Simulation summary

With r²SCAN, we obtain for Ba2RuAgC (P4/mmm) (remark: doubtful) a mean density of states in a window of roughly ±0.2 eV centred on E$_F$ of 0.555 states/eV per atom.
Calculations on Zn$_3$Cd$_2$S$_2$Se$_3$ (Imm2, #44) with r²SCAN yield an electron effective mass m* of 0.14 m_0.